DFT results

Calculations on the gas-phase dissociation GeF(OH)2⁻ → Ge(OH)2⁻ + F with ωB97M-V//ωB97X-D3(BJ) (remark: not checked against measurements) yield a dissociation energy (T = 0 K) of 5.93 eV.
Calculations on the gas-phase dissociation [(InH3)2]⁻ (rearranged) → InH3⁻ + InH3 with ωB97M-V//ωB97X-D3(BJ) (remark: not checked against measurements) yield a dissociation energy (T = 0 K) of 1.32 eV.
Calculations on the gas-phase dissociation ZrHF3⁺ → ZrF3 + H⁺ with ωB97M-V//ωB97X-D3(BJ) (remark: not checked against measurements) yield a dissociation energy (T = 0 K) of 5.81 eV.
With ωB97M-V//ωB97X-D3(BJ), we obtain for the reaction ZnFI⁺(g) → ZnI⁺(g) + F(g) (remark: not checked against measurements) a dissociation energy (T = 0 K) of 3.29 eV.
Calculations on the gas-phase dissociation CuCp(PH3)⁺ → Cu(PH3)⁺ + Cp with ωB97M-V//ωB97X-D3(BJ) (remark: not checked against measurements) yield a dissociation energy (T = 0 K) of 2.16 eV.
Calculations on the gas-phase dissociation FeF(CO)4⁺ → Fe(CO)4⁺ + F with ωB97M-V//ωB97X-D3(BJ) (remark: not checked against measurements; far from the other functionals; a ground state's spin is unsure) yield a dissociation energy (T = 0 K) of 3.49 eV.
Calculations on the gas-phase dissociation AlCl2(NC4H8)⁻ → AlCl(NC4H8)⁻ + Cl (ligand: pyrrolidino) with ωB97M-V//ωB97X-D3(BJ) (remark: not checked against measurements) yield a dissociation energy (T = 0 K) of 3.93 eV.
Calculations on the gas-phase dissociation GaCl2(OiPr)⁻ → GaCl(OiPr) + Cl⁻ with ωB97M-V//ωB97X-D3(BJ) (remark: not checked against measurements) yield a dissociation energy (T = 0 K) of 2.15 eV.
With ωB97M-V//ωB97X-D3(BJ), we obtain for the gas-phase dissociation V(OiPr)⁻ → V⁻ + OiPr (remark: not checked against measurements) a dissociation energy (T = 0 K) of 4.12 eV.
With ωB97M-V//ωB97X-D3(BJ), we obtain for the gas-phase dissociation AlH2Ph⁻ → AlH2 + Ph⁻ (remark: not checked against measurements) a dissociation energy (T = 0 K) of 3.26 eV.
Calculations on the gas-phase dissociation nacnac⁻ → CH3NC(CH3)CHCCH3⁻ + NMe (parent molecule: the neutral radical of the N,N'-dimethyl-2,4-pentanediiminato ligand) with ωB97M-V//ωB97X-D3(BJ) (remark: not checked against measurements) yield a dissociation energy (T = 0 K) of 4.57 eV.
Calculations on the gas-phase dissociation Te(SiMe3)Cl⁺ → Te(SiMe3) + Cl⁺ with ωB97M-V//ωB97X-D3(BJ) (remark: not checked against measurements) yield a dissociation energy (T = 0 K) of 7.68 eV.
With ωB97M-V//ωB97X-D3(BJ), we obtain for formation of the Cl⁺ fragment ion from gaseous MgCl(NH₂)⁺ by neutral loss of Mg(NH₂) (remark: not checked against measurements) a dissociation energy (T = 0 K) of 8.96 eV.
Calculations on formation of the H⁺ fragment ion from gaseous (CF₃)₂CHOH⁺ by neutral loss of CF₃CH(O)CF₃ (parent molecule: hexafluoroisopropanol) with ωB97M-V//ωB97X-D3(BJ) (remark: not checked against measurements) yield a dissociation energy (T = 0 K) of 6.75 eV.
Calculations on the reaction FeBr₂(CO)⁺(g) → FeBr(CO)⁺(g) + Br(g) with ωB97M-V//ωB97X-D3(BJ) (remark: not checked against measurements) yield a dissociation energy (T = 0 K) of 1.60 eV.
Calculations on the gas-phase dissociation InMe(NCO)⁺ → InMe⁺ + NCO with ωB97M-V//ωB97X-D3(BJ) (remark: not checked against measurements) yield a dissociation energy (T = 0 K) of 3.05 eV.
Calculations on the gas-phase dissociation GeMe2(OH)2⁺ → GeMe(OH)2 + CH3⁺ with ωB97M-V//ωB97X-D3(BJ) (remark: not checked against measurements) yield a dissociation energy (T = 0 K) of 3.59 eV.
Calculations on the gas-phase dissociation Sn(CH2SiMe3)Cl3⁻ → SnCl3⁻ + CH2SiMe3 with ωB97M-V//ωB97X-D3(BJ) (remark: not checked against measurements) yield a dissociation energy (T = 0 K) of 0.71 eV.
With ωB97M-V//ωB97X-D3(BJ), we obtain for the dissociation of gaseous GeH₂(SiH₃)⁺ into isomerized GeH(SiH₃)⁺ and atomic H (remark: not checked against measurements) a dissociation energy (T = 0 K) of 2.99 eV.
Calculations on the gas-phase dissociation RhBr⁻ → Rh + Br⁻ with ωB97M-V//ωB97X-D3(BJ) (remark: not checked against measurements; a ground state's spin is unsure; an atom's spin-orbit lowering may be too small) yield a dissociation energy (T = 0 K) of 1.57 eV.
With ωB97M-V//ωB97X-D3(BJ), we obtain for the gas-phase dissociation Pd(acac)⁺ → Pd + acac⁺ (rearranged) (acac: acetylacetonato) (remark: not checked against measurements) a dissociation energy (T = 0 K) of 3.01 eV.
With ωB97M-V//ωB97X-D3(BJ), we obtain for the gas-phase dissociation Nb(SiH3)F4⁻ → Nb(SiH3)F3 + F⁻ (remark: not checked against measurements) a dissociation energy (T = 0 K) of 4.03 eV.
With ωB97M-V//ωB97X-D3(BJ), we obtain for the gas-phase dissociation Mo(OMe)⁻ → Mo⁻ + OCH3 (remark: not checked against measurements) a dissociation energy (T = 0 K) of 3.13 eV.
Calculations on the gas-phase dissociation HfF2(OH)2⁻ → HfF2(OH)⁻ + OH with ωB97M-V//ωB97X-D3(BJ) (remark: not checked against measurements; the ion is at best metastable; a dipole-bound anion wouldn't show in this basis) yield a dissociation energy (T = 0 K) of 4.52 eV.